First-principles data

MgAgInSe2S (Cm) by PET-OMat-S (machine-learned potential) → transverse speed of sound in a polycrystal 1.800 km/s, elastic Debye temperature 201.1 K
Co₂NbNi (R3̄m, #166) by PBEsol → transverse speed of sound in a polycrystal 3.554 km/s, elastic Debye temperature 520.5 K
AgAu₃Ta₆ (Amm2, #38) by SevenNet-l3i5 (machine-learned potential) → transverse speed of sound in a polycrystal 1.518 km/s, elastic Debye temperature 194.8 K
AlCu₂Ga₅La₂ (Amm2, #38) by MACE-MPA-0 (machine-learned potential) → transverse speed of sound in a polycrystal 2.528 km/s, elastic Debye temperature 309.7 K
Cu6BiAsS8 (F-43m) by PET-MAD-S 1.6 (machine-learned potential) → transverse speed of sound in a polycrystal 2.054 km/s, elastic Debye temperature 257.3 K
Ta3WB4 (Cm) by MACE-MPA-0 (machine-learned potential) → transverse speed of sound in a polycrystal 3.786 km/s, elastic Debye temperature 561.5 K
AlAu₄Ga₃Zr₄ (P4̄3m, #215) by HSE06 → transverse speed of sound in a polycrystal 2.513 km/s, elastic Debye temperature 305.5 K
Al₅O₃₆Sc₃Y₁₆ (P1, #1) by r2SCAN → transverse speed of sound in a polycrystal 3.701 km/s, elastic Debye temperature 510.4 K
Bi₄Cd₃Hf₄Mg (Amm2, #38) by PET-OMat-S (machine-learned potential) → transverse speed of sound in a polycrystal 1.423 km/s, elastic Debye temperature 162.1 K
Li₃NaS₄ (C222, #21) by PBEsol → transverse speed of sound in a polycrystal 2.150 km/s, elastic Debye temperature 256.9 K
AsFrSe₃ (P2₁, #4) by PBEsol → transverse speed of sound in a polycrystal 1.100 km/s, elastic Debye temperature 113.4 K
HfO₈SiSn₂ (Immm, #71) by PBEsol → transverse speed of sound in a polycrystal 3.620 km/s, elastic Debye temperature 538.8 K